Computed values

## tetragonal ScZrRuGa(110) slab (#99), slab thickness = 6.9 Å
rev-vdW-DF2 results
density of states within about 0.2 eV of the Fermi energy: 0.845 states/eV per atom